## Zn2Cd2S3Se (space group Pmm2)
DFT (r2SCAN) results
me*: 0.15 m0